Calculated properties

crystal; system; theory; remark; ratio of the proton's diffusivity to the deuteron's (at 100 °C); ratio of the proton's diffusivity to the deuteron's (at 200 °C); ratio of the proton's diffusivity to the deuteron's (at 300 °C)
a-InGaZnO₄ (cooled at 3 K/ps) with interstitial H; sample #1, 168 atoms; r²SCAN + transition-state theory; "a learned potential made the glass; not checked against measurements"; 1.5; 1.5; 1.5